Computed values

Within r2SCAN+rVV10, Bi4/MoS₂ monolayer, freestanding, with 1 in 16 top S atoms vacant (lowest flat-lying form) is found to have a shortest Bi-Bi distance within the cluster of 2.94 Å, a shortest distance to a surface S atom of 3.48 Å, a net Bader charge on the cluster of 0.34 e, a net Hirshfeld spin moment on the cluster of 0.1 μB and an adhesion energy against the free cluster frozen in this shape (positive if bound) of 0.89 eV.